crystal, system, method, remark, Gibbs free energy of the product complex relative to the separated reactants at 25 °C [kJ mol⁻¹]
aqueous reaction Si(OH)₂F-OH + HF₂⁻ (Si–O bond scission), "associative attack at 1 molar etchant, with 3 more water molecules included explicitly", ωB97M-V/SMD//B3LYP-D4, this method missed its lab check, -17.5
Si-Si dimer bond cleavage by aqueous OH⁻ at SiF-Si in the H-terminated nine-atom Si(100) cage cluster model of silicon, "associative attack at 1 molar etchant, with 3 more water molecules included explicitly", LC-ωPBE-D3(BJ)/SMD//B3LYP-D4, this method missed its lab check, -94.9
Si–C bond-breaking reaction of SiF₃-CH(SiH₃)₂ (a cluster modeling SiC or SiCO) with HF₂⁻ in water, "associative attack at 1 molar etchant, with 3 more water molecules included explicitly", LC-ωPBE-D3(BJ)/SMD//B3LYP-D4, this method missed its lab check, -104.8
reaction of OH⁻ with GeH(GeH₃)(OH)-H (a germanium cluster model) in water that breaks the Ge–H bond, "associative attack at 1 molar etchant, with 3 more water molecules included explicitly", r2SCAN-D4/SMD//B3LYP-D4, this method missed its lab check, -6.8